Computed values

formula; space group; theory; result
GdAlO3 perovskite; Pnma; Meep, on r²SCAN with the gap of HSE06; "wire-grid extinction ratio at 193 nm 0.4 dB; wire-grid transmittance at 193 nm 96 %"
CuSi; Immm; r²SCAN; "phonon-limited resistivity at 300 K along the best direction in r2SCAN, with any correction for spin-orbit coupling 6.75 μΩ cm; product of density and phonon-limited resistivity at 300 K 41.1 μΩ cm g/cm³"